Simulation summary

Q: What does AM05 give for C15 CaPd₂ in Fd3̄m?
A: The cell volume per atom is 18 Å³ per atom.